Simulation summary

When CdMg5S4Te2 (P3m1) is calculated with TASK, the directionally averaged hole effective mass (harmonic mean) is 0.572 m0.
We ran PET-MAD-S 1.6+D3(BJ) (machine-learned potential) on FrAuS (Cmcm) (remark: doubtful: it relaxed to a cell whose proportions differ from the given one's by over 8%) and found that its modulus of rigidity (Hill average) is 5.59 GPa, its polycrystalline Young's modulus (Hill) is 14.90 GPa, its Poisson's ratio from the Hill-averaged bulk and shear moduli is 0.333, its polycrystalline longitudinal elastic wave velocity vl is 1.851 km s⁻¹, its speed of sound (shear waves, polycrystal) is 0.926 km s⁻¹ and its ΘD (elastic) is 91.70 K.
When Cl₃I₃In₂KY (P1) is calculated with DFT-HSE06, the density is 3.473 g cm⁻³, the average nearest-neighbor distance is 2.890 Å, the cell length a is 7.734 Å, the unit-cell edge length b is 7.967 Å, the lattice parameter c is 8.171 Å and the ⟨dNN⟩ for Cl is 2.618 Å.
When AlMgNi₂ (P4/mmm) ([110] axis strained uniaxially by +1.5%) is calculated with DFT-PBEsol (remark: without LO-TO splitting), the highest Γ-point phonon frequency is 330 cm^-1.